Simulation summary

At the HISS level, interstitial fluorine in amorphous indium gallium zinc oxide (In:Ga:Zn = 1:1:4) (Fermi level at the conduction band minimum, against ½F2) (remark: a learned potential made the glass; not checked against measurements) shows a standard deviation over sites of the formation energy (charge -1) of 0.28 eV. At the DFT (r2SCAN) level, a Zn atom (neighbours O at 2.02, 2.02 and 2.08 Å; H at 1.58 Å; nearest metal Ga at 2.84 Å; 1.58 Å from the defect) at interstitial H (charge -1; as H on metal; nearest metals Zn at 1.6 Å, Zn at 1.8 Å, Ga at 3.1 Å, Ga at 3.2 Å and Zn at 3.3 Å) in amorphous oxide of Ga and Zn in the atomic ratio 1:1 (remark: such values missed their lab check; a learned potential made the glass; usually not the lowest form at this charge) shows a quadrupole coupling C_Q of ⁶⁷Zn of 35.1 MHz and a field-gradient asymmetry η of 0.51. According to harmonic transition-state theory on r2SCAN+rVV10//rev-vdW-DF2, the reaction Mo((CH3)3CN)2(N(CH3)2)2* → Mo(CH3C(CH2)(CH3)N)((CH3)3CN)(N(CH3)2)2* + H* on Si-terminated tetragonal MoSi2(112) precovered with 19.4 Mo per nm² (1.65 nm² cell) (remark: the same calculation in rev-vdW-DF2 missed its lab check on clean surfaces' barriers; may be too fast, as any rise to the separated fragments isn't counted) has a log10 of the reaction probability per collision from the gas (300 °C) of 0.0. At the HSE06-D3(BJ) on r2SCAN+rVV10 geometries level, a bilayer of α-In2Se3-type Al2Se3 (fourfold side down) midway between AbBcA BcCaB and AbBcA CaAbC stacking (sites lettered from the bottom, anions in capitals) (remark: not checked against measurements) shows an electrostatic potential step (vacuum above minus below) of -3894.1 mV. According to LAK on r2SCAN geometries, an O atom (bonded to 2 In and 1 Zn; to 3 In and 1 Zn without the defect; 3.02 Å from the defect) at interstitial H (charge -1; as a hydroxyl; nearest metals In at 2.6 Å, In at 2.6 Å, In at 2.7 Å, In at 2.8 Å and In at 3.1 Å) in non-crystalline In–Ga–Zn oxide with [In]:[Ga]:[Zn] = 10:1:1 (remark: such values missed their lab check; a learned potential made the glass; it may ionize in a larger cell; metals trap two of the electrons, and in HSE06 such forms are almost never as stable as charge +1) has a quadrupole coupling C_Q of ¹⁷O of 4.94 MHz. At the r2SCAN+rVV10 level, isolated Mn(ads) on biaxially strained Pt(111) (ε = −1.5%, compressive) shows a distance to the nearest Pt atom (at the easiest hop's saddle) of 2.44 Å, a height above the clean surface's outermost atom (at the easiest hop's saddle) of 1.95 Å, a Bader charge (at the easiest hop's saddle) of 0.94 e and a magnitude of its Hirshfeld spin moment (at the easiest hop's saddle) of 4.63 μB. According to r2SCAN+rVV10, a loss peak (mostly the O-H stretch of OH bonded to Si) in the infrared difference spectrum (after less before, reacting groups only, field normal to the surface, 20 cm-1 line width) of the step O-SiMe3* + SiH2(NEt2)2 → O-SiH2(NEt2)* + SiMe3(NEt2) (earlier: SiMe3(NMe2) binds at O-H and loses NMe2 as HNMe2) on α-cristobalite SiO2(101) with 4.9 single silanols per nm² (1.6 nm² cell) (remark: such values missed their lab check in r2SCAN+rVV10; the product may have lower forms) has a harmonic wavenumber of 3783 cm-1. According to r2SCAN+rVV10//rev-vdW-DF2, SiClN(C(CH3)(NCH3))(CH3) on CoSi2(110) with mixed Co–Si termination (remark: the same calculation in rev-vdW-DF2 missed its lab check) has a formation energy (against CH4(g), NH3(g), SiH4(g), HCl(g) and H2(g)) of 1.82 eV. At the LAK on r2SCAN geometries level, a Zn atom (bonded to 4 O; 3.99 Å from the defect) at an O vacancy holding one H (charge +1; as H on metal; the missing O was bonded to 1 In and 2 Ga; nearest metals Ga at 2.0 Å, In at 2.1 Å, Ga at 2.2 Å, Ga at 3.1 Å and In at 3.6 Å) in amorphous In-Ga-Zn oxide (In:Ga:Zn = 1:4:1) (remark: such values missed their lab check; a learned potential made the glass) shows a quadrupole coupling C_Q of ⁶⁷Zn of 18.4 MHz. According to optB88-vdW on rev-vdW-DF2 geometries, an ordered monolayer of the carboxylic acid C12H25NO2 (R-COOH → RCOO* + ½ H2, R = 11-aminoundecyl) on pristine RuAl(110) (5.32 molecules per nm², 2 per cell) (remark: not checked against measurements; r2SCAN+rVV10's magnetism here may be an artefact; noisy by about 0.05 eV) has a work function of the uncoated surface of 4.91 eV. According to DD-RSH-CAM, a F_i center in ζ-niobium(V) oxide (remark: the guest may have taken a host atom's site) has a distance from the F atom to its nearest neighbour, Nb (charge +4) of 2.02 Å, a distance from the F atom to its nearest neighbour, Nb (charge +3) of 2.01 Å, a distance from the F atom to its nearest neighbour, Nb (charge +2) of 2.02 Å and a distance from the F atom to its nearest neighbour, Nb (charge +1) of 2.00 Å. According to harmonic transition-state theory on r2SCAN+rVV10//rev-vdW-DF2, the reaction Rh(EtCp)(cod)* → Rh(cyclo[CH2CH2CHCHCH2CHCHCH])(EtCp)* + H* on Rh(211) (cod: 1,5-cyclooctadiene) (remark: the same calculation in rev-vdW-DF2 missed its lab check on barriers; an adsorbate's ring lies on the surface, and has nearly left its metal; the slab's lower magnetic state isn't used) has a log10 of the forward rate constant in s⁻¹ (200 °C) of 8.7, a log10 of the forward rate constant in s⁻¹ (300 °C) of 9.5, a log10 of the forward rate constant in s⁻¹ (400 °C) of 10.1 and a log10 of the backward rate constant in s⁻¹ (300 °C, per site at unit coverages) of -1.7.